Calculated properties

gas-phase reaction GaCl2(NiPr2) → GaCl2(NHiPr) + propene | transition-state theory on CCSD(T)//PBE0-D3(BJ) (remark: not checked against measurements) | log10 of the high-pressure-limit rate constant in s⁻¹ at 200 °C: -19.2 | log10 of the high-pressure-limit rate constant in s⁻¹ at 300 °C: -13.5 | log10 of the high-pressure-limit rate constant in s⁻¹ at 400 °C: -9.4
gas-phase reaction Ti(NMe2)3(OEt) → Ti(NMe2)3(OH) + C2H4 | transition-state theory on PBE0-D3(BJ) (remark: not checked against measurements) | log10 of the high-pressure-limit rate constant in s⁻¹ at 200 °C: -16.6 | log10 of the high-pressure-limit rate constant in s⁻¹ at 300 °C: -11.3 | log10 of the high-pressure-limit rate constant in s⁻¹ at 400 °C: -7.6
the gas-phase reaction Ge(OMe)4 → GeH(OMe)3 + HCHO | transition-state theory on ωB97M(2)//PBE0-D3(BJ) (remark: not checked against measurements) | log10 of the high-pressure-limit rate constant in s⁻¹ at 200 °C: -17.3 | log10 of the high-pressure-limit rate constant in s⁻¹ at 300 °C: -11.8 | log10 of the high-pressure-limit rate constant in s⁻¹ at 400 °C: -8.0
gas-phase reaction Li(OiPr) → LiH + Me2CO | transition-state theory on ωB97M(2)//ωB97M-V (remark: not checked against measurements; the saddle lies below the separated products) | log10 of the high-pressure-limit rate constant in s⁻¹ at 200 °C: -3.5 | log10 of the high-pressure-limit rate constant in s⁻¹ at 300 °C: 0.2 | log10 of the high-pressure-limit rate constant in s⁻¹ at 400 °C: 2.8
gas-phase reaction Sb(vinyl)3 → SbH(vinyl)2 + C2H2 | transition-state theory on ωB97M-V//PBE0-D3(BJ) (remark: not checked against measurements) | log10 of the high-pressure-limit rate constant in s⁻¹ at 200 °C: -21.4 | log10 of the high-pressure-limit rate constant in s⁻¹ at 300 °C: -15.2 | log10 of the high-pressure-limit rate constant in s⁻¹ at 400 °C: -10.8
gas-phase reaction Ge(OtBu)2 → Ge(OH)(OtBu) + Me2C=CH2 | transition-state theory on r2SCAN-D4//PBE0-D3(BJ) (remark: not checked against measurements) | log10 of the high-pressure-limit rate constant in s⁻¹ at 200 °C: -9.5 | log10 of the high-pressure-limit rate constant in s⁻¹ at 300 °C: -5.4 | log10 of the high-pressure-limit rate constant in s⁻¹ at 400 °C: -2.5
gas-phase reaction Hf(MeCp)(OiPr)3 → Hf(MeCp)(OH)(OiPr)2 + propene | transition-state theory on PBE0-D3(BJ) (remark: not checked against measurements) | log10 of the high-pressure-limit rate constant in s⁻¹ at 200 °C: -15.0 | log10 of the high-pressure-limit rate constant in s⁻¹ at 300 °C: -9.9 | log10 of the high-pressure-limit rate constant in s⁻¹ at 400 °C: -6.4
gas-phase reaction Ta(nPr)Cl4 → TaHCl4 + propene | transition-state theory on PBE0-D3(BJ) (remark: not checked against measurements; the saddle lies below the separated products) | log10 of the high-pressure-limit rate constant in s⁻¹ at 200 °C: 2.4 | log10 of the high-pressure-limit rate constant in s⁻¹ at 300 °C: 4.3 | log10 of the high-pressure-limit rate constant in s⁻¹ at 400 °C: 5.7
gas-phase reaction P(NHMe)3 → PH(NHMe)2 + HN=CH2 | transition-state theory on ωB97M-V//PBE0-D3(BJ) (remark: not checked against measurements) | log10 of the high-pressure-limit rate constant in s⁻¹ at 200 °C: -18.4 | log10 of the high-pressure-limit rate constant in s⁻¹ at 300 °C: -12.8 | log10 of the high-pressure-limit rate constant in s⁻¹ at 400 °C: -8.9
gas-phase reaction BH2(OtBu) → BH2(OH) + Me2C=CH2 | transition-state theory on r2SCAN-D4//PBE0-D3(BJ) (remark: not checked against measurements) | log10 of the high-pressure-limit rate constant in s⁻¹ at 200 °C: -8.1 | log10 of the high-pressure-limit rate constant in s⁻¹ at 300 °C: -4.2 | log10 of the high-pressure-limit rate constant in s⁻¹ at 400 °C: -1.4
gas-phase reaction Hf(vinyl)(OMe)3 → HfH(OMe)3 + C2H2 | transition-state theory on ωB97M-V//PBE0-D3(BJ) (remark: not checked against measurements) | log10 of the high-pressure-limit rate constant in s⁻¹ at 200 °C: -9.3 | log10 of the high-pressure-limit rate constant in s⁻¹ at 300 °C: -5.3 | log10 of the high-pressure-limit rate constant in s⁻¹ at 400 °C: -2.5
gas-phase reaction AsH2(NHMe) → AsH3 + HN=CH2 | transition-state theory on CCSD(T)//PBE0-D3(BJ) (remark: not checked against measurements) | log10 of the high-pressure-limit rate constant in s⁻¹ at 200 °C: -16.2 | log10 of the high-pressure-limit rate constant in s⁻¹ at 300 °C: -11.1 | log10 of the high-pressure-limit rate constant in s⁻¹ at 400 °C: -7.5
gas-phase reaction Si(NEt2)(OMe)3 → SiH(OMe)3 + EtN=CHMe | transition-state theory on CCSD(T)//PBE0-D3(BJ) (remark: not checked against measurements) | log10 of the high-pressure-limit rate constant in s⁻¹ at 200 °C: -21.9 | log10 of the high-pressure-limit rate constant in s⁻¹ at 300 °C: -15.8 | log10 of the high-pressure-limit rate constant in s⁻¹ at 400 °C: -11.5
the gas-phase reaction Zr(NHtBu)(NMe2)3 → Zr(NH2)(NMe2)3 + Me2C=CH2 | transition-state theory on r2SCAN-D4//PBE0-D3(BJ) (remark: not checked against measurements) | log10 of the high-pressure-limit rate constant in s⁻¹ at 200 °C: -17.0 | log10 of the high-pressure-limit rate constant in s⁻¹ at 300 °C: -11.7 | log10 of the high-pressure-limit rate constant in s⁻¹ at 400 °C: -8.0
the gas-phase reaction Y(OEt)3 → YH(OEt)2 + MeCHO | transition-state theory on ωB97M-V//PBE0-D3(BJ) (remark: not checked against measurements; the saddle lies below the separated products) | log10 of the high-pressure-limit rate constant in s⁻¹ at 200 °C: -7.4 | log10 of the high-pressure-limit rate constant in s⁻¹ at 300 °C: -2.7 | log10 of the high-pressure-limit rate constant in s⁻¹ at 400 °C: 0.6
the gas-phase reaction Ti(NMe2)3(NEt2) → Ti(NHEt)(NMe2)3 + C2H4 | transition-state theory on CCSD(T)//PBE0-D3(BJ) (remark: not checked against measurements) | log10 of the high-pressure-limit rate constant in s⁻¹ at 200 °C: -17.2 | log10 of the high-pressure-limit rate constant in s⁻¹ at 300 °C: -11.9 | log10 of the high-pressure-limit rate constant in s⁻¹ at 400 °C: -8.2
gas-phase reaction Sn(NMe2)2 → SnH(NMe2) + MeN=CH2 | transition-state theory on ωB97M(2)//PBE0-D3(BJ) (remark: not checked against measurements) | log10 of the high-pressure-limit rate constant in s⁻¹ at 200 °C: -2.7 | log10 of the high-pressure-limit rate constant in s⁻¹ at 300 °C: 0.1 | log10 of the high-pressure-limit rate constant in s⁻¹ at 400 °C: 2.1
gas-phase reaction GaMe2(O2CH) → GaHMe2 + CO2 | transition-state theory on r2SCAN-D4//PBE0-D3(BJ) (remark: not checked against measurements) | log10 of the high-pressure-limit rate constant in s⁻¹ at 200 °C: -1.3 | log10 of the high-pressure-limit rate constant in s⁻¹ at 300 °C: 1.3 | log10 of the high-pressure-limit rate constant in s⁻¹ at 400 °C: 3.2
gas-phase reaction As(NEt2)3 → As(NHEt)(NEt2)2 + C2H4 | transition-state theory on PBE0-D3(BJ) (remark: not checked against measurements) | log10 of the high-pressure-limit rate constant in s⁻¹ at 200 °C: -15.3 | log10 of the high-pressure-limit rate constant in s⁻¹ at 300 °C: -10.3 | log10 of the high-pressure-limit rate constant in s⁻¹ at 400 °C: -6.7
gas-phase reaction HfCl3(OiPr) → HfCl3(OH) + propene | transition-state theory on r2SCAN-D4//PBE0-D3(BJ) (remark: not checked against measurements) | log10 of the high-pressure-limit rate constant in s⁻¹ at 200 °C: -10.6 | log10 of the high-pressure-limit rate constant in s⁻¹ at 300 °C: -6.4 | log10 of the high-pressure-limit rate constant in s⁻¹ at 400 °C: -3.4
gas-phase reaction SiEt(NMe2)3 → SiH(NMe2)3 + C2H4 | transition-state theory on CCSD(T)//PBE0-D3(BJ) (remark: not checked against measurements) | log10 of the high-pressure-limit rate constant in s⁻¹ at 200 °C: -28.4 | log10 of the high-pressure-limit rate constant in s⁻¹ at 300 °C: -21.3 | log10 of the high-pressure-limit rate constant in s⁻¹ at 400 °C: -16.3
gas-phase reaction As(OiPr)3 → As(OH)(OiPr)2 + propene | transition-state theory on CCSD(T)//PBE0-D3(BJ) (remark: not checked against measurements) | log10 of the high-pressure-limit rate constant in s⁻¹ at 200 °C: -13.8 | log10 of the high-pressure-limit rate constant in s⁻¹ at 300 °C: -9.0 | log10 of the high-pressure-limit rate constant in s⁻¹ at 400 °C: -5.5
gas-phase reaction InMe2(NHtBu) → InMe2(NH2) + Me2C=CH2 | transition-state theory on CCSD(T)//PBE0-D3(BJ) (remark: not checked against measurements) | log10 of the high-pressure-limit rate constant in s⁻¹ at 200 °C: -16.9 | log10 of the high-pressure-limit rate constant in s⁻¹ at 300 °C: -11.6 | log10 of the high-pressure-limit rate constant in s⁻¹ at 400 °C: -7.8
gas-phase reaction SiH3(NiPr2) → SiH(NiPr2) + H2 | transition-state theory on r2SCAN-D4//PBE0-D3(BJ) (remark: not checked against measurements) | log10 of the high-pressure-limit rate constant in s⁻¹ at 200 °C: -13.0 | log10 of the high-pressure-limit rate constant in s⁻¹ at 300 °C: -8.4 | log10 of the high-pressure-limit rate constant in s⁻¹ at 400 °C: -5.2